Calculated properties

Compound  Space group  System  Functional  Remark  Result
VN  P-6m2  Zn migration by the vacancy mechanism, on V's site, paired with a vacancy of V  optB86b-vdW on r2SCAN geometries  not checked against measurements; a structure wasn't relaxed in its final electronic state  vacancy–solute binding energy, positive for attraction 0.53 eV
zinc blende AlP  -  ruthenium substitutional on aluminum, charge state +1, free-carrier scattering neglected, defect concentration 1 × 10²⁰ cm⁻³, T = 300 K, RTA  r2SCAN + T-matrix and Boltzmann transport  this method missed its lab check on dopants that give free carriers; the defect's scattering is probably a little low  cut-off frequency below which phonon modes account for 50% of the lattice heat conduction 2.4 THz; phonon mean free path at 50% cumulative thermal conductivity 93 nm
amorphous mixed oxide of indium, gallium and zinc in the atomic proportions 1:2:1  -  O atom (of those within 4 Å) whose 1s level changes most at an O vacancy holding one H (charge -1; with two electrons trapped on metals)  HSE06 ΔSCF on r2SCAN geometries  not checked against measurements; a learned potential made the glass; without the cell's charged background, about 0.2 eV higher per unit of positive charge; some sites may ionize in a larger cell; some sites aren't minima in HSE06; some sites include a lasting rearrangement of the glass; most sites are probably less stable than at charge +1  O 1s ⟨ΔE$_{b}$⟩ over 28 sites (zero at the mean O binding energy of the film without defects) -0.40 eV; lowest of 28 site-resolved oxygen 1s binding-energy shifts, with the oxygen mean in the defect-free film taken as zero -1.31 eV; O 1s chemical shift with respect to the average O 1s binding energy in the defect-free film, highest of 28 sites 0.51 eV; O 1s core-level binding energy shift relative to the O average in the defect-free film, averaged over the 5 sites bonded to 2 Ga and 1 Zn -0.43 eV; O 1s core-level binding energy shift relative to the O average in the defect-free film, averaged over the 5 sites bonded to 1 In and 2 Ga -0.30 eV; avg. ΔBE(O 1s) (4 sites bonded to 1 In + 1 Ga + 1 Zn, vs. mean O BE of the defect-free film) -0.52 eV
H$_{2}$* → 2 H* on PF$_{3}$-precovered Mo(110) (3.6 PF$_{3}$/nm²)  -  1.12 nm² of surface per periodic cell  r2SCAN+rVV10//rev-vdW-DF2  not checked against measurements; it may split as it lands  ΔE of reaction with adsorbates at infinite separation -1.15 eV
Pt(cyclo-CH$_{2}$CH$_{2}$CHCHCH$_{2}$CHCHCH)(CH$_{3}$)$_{2}$ adsorbed on the Pt(111) surface  -  -  optB88-vdW//rev-vdW-DF2  the same calculation in rev-vdW-DF2 missed its lab check; an adsorbate's ring lies on the surface, and has nearly left its metal  E$_{form}$ (ref. Pt(s), CH$_{4}$(g), H$_{2}$(g)) 7.73 eV
(101) surface of α-cristobalite SiO$_{2}$ with a single-silanol density of 4.9 nm⁻²  -  N atom (in C8H20HfN2; bonded to 2 C and Hf; one of 2 alike) of the adsorbed product of the step O-Hf(NEt2)3* + H → O-Hf(NEt2)2* + HNEt2 (earlier: Hf(NEt2)4 binds at O-H and loses NEt2 as HNEt2), areal coverage of 0.61 per square nanometer  HSE06 ΔSCF on r2SCAN+rVV10 geometries  its lab check passed, but had no case like this; the product may have lower forms  binding energy E$_{b}$ of the nitrogen 1s level with respect to the vacuum level of the surface without adsorbates (calibrated to one measured line) 402.59 eV
Ge(100)-(2×1), with one OH and one H on each dimer, and every OH on the same side of the row  -  C atom (in C5H5Mg; bonded to H, 2 C and Mg; one of 5 alike) of the adsorbed product of the step O-H* + MgCp2 → O-Mg(C5H5)* + CpH, coverage 0.78 per nm²  HSE06 ΔSCF on r2SCAN+rVV10 geometries  its lab check passed, but had no case like this; the product may have lower forms  binding energy E$_{b}$ of the carbon 1s level with respect to the vacuum level of the surface without adsorbates (calibrated to one measured line) 288.66 eV
wurtzite GaN  P63mc  Ge on Ga's site next to interstitial N, net spin 2 μB at charge +2 and 1 μB at charge +1  HISS  the pair isn't bound at some charges; such values missed their lab check  Franck–Condon relaxation energy in charge state +2 after a vertical transition from charge state +1 0.89 eV; mean number of phonons emitted (Huang–Rhys factor) on relaxing in charge state +2 from the charge +1 geometry 17; effective mode energy in charge state +2, one-dimensional +2/+1 configuration coordinate 50 meV; Franck–Condon relaxation energy in charge state +1 after a vertical transition from charge state +2 0.95 eV; mean number of phonons emitted (Huang–Rhys factor) on relaxing in charge state +1 from the charge +2 geometry 17; effective mode energy in charge state +1, one-dimensional +2/+1 configuration coordinate 53 meV
alpha-Al$_{2}$O$_{3}$  -  nitrogen substitutional on oxygen neighboring a silicon substitutional on aluminum, charge state +1, C1 symmetry  RPBE at r2SCAN's lattice  -  average Si–O bond length over 3 bonds to the defect Si 1.801 Å; N-Si bond distance at the defect site 1.790 Å
m-ZrO$_{2}$  -  germanium substitutional on zirconium neighboring a strontium substitutional on zirconium, charge -1, spin 1/2, about C1 symmetry, nucleus: Zr with 7 O at 2.00 to 2.36 Å, 2.15 Å from the atom with the most spin  DD-PBE0 on HSE06 geometries  this charge is never the stable one; the isotropic part is numerically unsure by about 3 MHz; the isotropic part lacks core polarization  isotropic component of the ⁹¹Zr hyperfine tensor 12.6 MHz
gaseous CF2=C=CF2  -  name: tetrafluoroallene  binary-encounter-Bethe (BEB) theory on G0W0 levels//ωB97X-D3(BJ)  not checked against measurements  electron energy E$_{max}$ at peak ionization cross section 106 eV
amorphous Ga-Zn oxide (Ga:Zn = 5:1)  -  O atom (bonded to 2 Ga and 1 Zn; 2.87 Å from the defect) at an O vacancy (charge +2; the missing O was bonded to 3 Ga; nearest metals Ga at 2.0 Å, Ga at 2.2 Å, Ga at 2.2 Å, Ga at 3.1 Å and Ga at 3.6 Å)  r2SCAN meta-GGA  not checked against measurements; a learned potential made the glass; without the cell's charged background, about 0.2 eV higher per unit of positive charge; with the core hole its sign may differ  O 1s binding energy shift without final-state effects, relative to the O average in the defect-free film 0.16 eV; O 1s binding energy shift without final-state effects, relative to the same atom in the absence of the defect 0.33 eV
amorphous Al2O3 on amorphous InGaZnO4  -  In atom (bonded to 5 O at 2.08 to 2.26 Å; 5.6 Å from the defect's centre; 1.1 Å into the amorphous InGaZnO4 from the interface) at an O vacancy with added H (charge +3; 0.4 Å into the amorphous InGaZnO4 from the interface) in a stack  r2SCAN ΔSCF on HSE06 geometries  atoms' shifts narrowly missed their lab check; one small model of the interface; includes a wider rearrangement of the stack; an unsure alignment; atoms move off their sites; the passivant doesn't stay bonded at the defect  In 3d core-level shift relative to the same atom in the defect-free structure 0.73 eV
ordered Hf$_{0.5}$Zr$_{0.5}$O$_{2}$  Pc  fluorine substitutional on oxygen neighboring the hydrogen interstitial, O site, 1 Hf + 2 Zr neighbours at a mean 2.11 Å, net moment 0 μB at charge 0 and 1 μB at charge -1  DD-r2SCAN + one-dimensional multiphonon theory with HSE06 coupling  one charge is never the lowest (negative U); from an extrapolated curve; such values missed their lab check badly, and real capture can be far faster  direct MPE electron capture cross section at 300 K (initial charge 0) 1.3e-14 cm²
amorphous mixed oxide of indium, gallium and zinc in the atomic proportions 2:1:2  -  In atom (with a share of the trapped electrons; neighbours O at 2.08, 2.10 and 2.12 Å; nearest metal Zn at 2.56 Å; 5.11 Å from the defect) at interstitial H (charge -1; as a hydroxyl; nearest metals Zn at 2.6 Å, Zn at 2.7 Å, In at 2.7 Å, Ga at 3.0 Å and Zn at 3.2 Å)  HSE06 on r2SCAN geometries  such values missed their lab check, which had only other elements; a learned potential made the glass; it may ionize in a larger cell; metals trap two of the electrons, and in HSE06 such forms are almost never as stable as charge +1; includes a lasting rearrangement of the glass  C_Q (e²qQ/h) of ¹¹⁵In -284 MHz; η$_{Q}$ 0.15
amorphous Ga-Zn oxide (Ga:Zn = 1:1)  -  Ga atom (bonded to 4 O; 3.75 Å from the defect) at an O vacancy (charge +2; the missing O was bonded to 4 Zn; nearest metals Zn at 2.3 Å, Zn at 2.5 Å, Zn at 2.7 Å, Zn at 2.7 Å and Ga at 3.3 Å)  r2SCAN meta-GGA  not checked against measurements; a learned potential made the glass; without the cell's charged background, about 0.2 eV higher per unit of positive charge; with the core hole its sign may differ  Ga 1s binding energy shift without final-state effects, relative to the Ga average in the defect-free film -0.07 eV; Ga 1s binding energy shift without final-state effects, relative to the same atom in the absence of the defect 0.15 eV
gas-phase dissociative ionization e⁻ + TeMe(OSiMe3) → Te(OSiMe3) + CH3⁺ + 2 e⁻  -  -  ωB97M-V//ωB97X-D3(BJ)  not checked against measurements  0 K thermochemical limit for the reaction 11.96 eV
Rh(PF$_{3}$) adsorbed on the mixed aluminum/rhodium-terminated (110) face of RhAl already covered with 4.0 Al(CH$_{3}$) species per square nanometer  -  1.01 nm² of surface per periodic cell  r2SCAN+rVV10//rev-vdW-DF2  the same calculation in rev-vdW-DF2 missed its lab check on clean surfaces  E$_{f}$ (vs. Rh(s), HF(g), PH$_{3}$(g), H$_{2}$(g)) -3.75 eV; weakening of adsorption relative to the clean surface (positive if weaker) -1.29 eV
amorphous ternary oxide containing indium and zinc in a mole ratio of 2 to 1  -  In atom (with a share of the trapped electrons; neighbours O at 2.10, 2.15, 2.21 and 2.58 Å; H at 2.30 Å; nearest metal In at 2.87 Å; 1.75 Å from the defect) at an O vacancy holding one H (charge -1; as H on metal; the missing O was bonded to 3 In; nearest metals In at 1.8 Å, In at 2.1 Å, In at 2.7 Å, In at 3.5 Å and In at 3.6 Å)  r2SCAN ΔSCF  not checked against measurements; a learned potential made the glass; it may ionize in a larger cell; metals trap two of the electrons, and in HSE06 such forms are almost never as stable as charge +1; without the cell's charged background, about 0.2 eV higher per unit of positive charge  In 3d core-level shift (CLS) from the mean In binding energy in the pristine film -0.55 eV
gaseous Sb(NMe2)2  -  name: bis(dimethylamido)antimony  binary-encounter-Bethe (BEB) theory on G0W0 levels//ωB97X-D3(BJ)  this method missed its lab check  peak total electron-impact ionisation cross-section 22.8 Å²
gaseous Cu(NH2)2I  -  -  ωB97M-V//ωB97X-D3(BJ)  spin-contaminated  ground-state spin multiplicity 1
first transition state for Ta-O bond cleavage by F⁻ in the Ta$_{2}$O$_{5}$ cluster model TaO(OH)$_{2}$-OTaO(OH)$_{2}$ in water  -  6 further explicit waters, etchant at 1 mol/L, a path on which the metal first binds the new group; at this point: Ta-F forms  ωB97M-V/SMD//B3LYP-D4  -  Wiberg bond index of the Ta–O bond to the leaving group 0.71; IAO charge on the central Ta atom 1.93 e; IAO partial charge of the leaving oxygen atom -0.80 e; Wiberg bond order (WBO) of the forming tantalum–fluorine bond 0.05
β-Si$_{3}$N$_{4}$(0001) with 6.0 NH$_{2}$/nm² and 6.0 NH/nm²  -  band of the antisymmetric N-H stretch of weakly hydrogen-bonded NH2 bonded to Si (3 modes per cell) at the reacting site before the step N-H* + SiPh(OMe)3 → N-SiPh(OMe)2* + MeOH, cell covering 1.5 square nanometres  rev-vdW-DF2  not checked against measurements  per-cell infrared absorption intensity for light polarized normal to the surface 11 km/mol
hydroxylated monoclinic HfO2(001), with 7.6 bridging OH per nm², then modified (added HCl: 5.7 per nm²)  -  recoil ejection of H2O from the surface, kick along the outward normal to the group H2O as a whole, which has 1 O-Hf bond to the surface and whose O lies 1.14 Å below the highest atom, 1.06 nm² cell at 0 K  r2SCAN+rVV10 on r2SCAN geometries  not checked against measurements  frozen-fragment dissociation energy for loss of neutral H$_{2}$O 2.18 eV